| Compound | Case | Functional | Remark | Result |
|---|---|---|---|---|
| anatase polymorph of TiO<sub>2</sub> with 1 Be and 2 Ta incorporated substitutionally at Ti sites for every 8 formula units | lowest-energy config. found, stress σ = 0, s.g. P1 | r2SCAN+rVV10 | not checked against measurements | average length of the bonds to tantalum 1.966 Å; ECN of Ta 5.8; average length of the bonds to titanium 1.946 Å; ECN of Ti 5.9; average length of the bonds to beryllium 1.580 Å; ECN of Be 3 |
| rutile cell of 8 TiO<sub>2</sub> formula units in which 1 Pb and 2 Ta occupy Ti sites | lowest-energy configuration found, relaxed to zero stress, space group Cm | r2SCAN+rVV10 | not checked against measurements | average length of the bonds to tantalum 1.977 Å; smallest nearest-neighbor distance around Ta 1.871 Å; ECN of Ta 5.6; max. Ta displacement from ideal site 0.11 Å; average length of the bonds to titanium 1.905 Å; smallest nearest-neighbor distance around Ti 1.779 Å |
| anatase polymorph of TiO<sub>2</sub> with 1 Zn and 2 Ta incorporated substitutionally at Ti sites for every 8 formula units | lowest-energy configuration found, relaxed to zero stress, space group Cm | r2SCAN+rVV10 | not checked against measurements | average length of the bonds to tantalum 1.972 Å; smallest nearest-neighbor distance around Ta 1.910 Å; ECN of Ta 5.8; max. Ta displacement from ideal site 0.07 Å; average length of the bonds to titanium 1.947 Å; smallest nearest-neighbor distance around Ti 1.858 Å |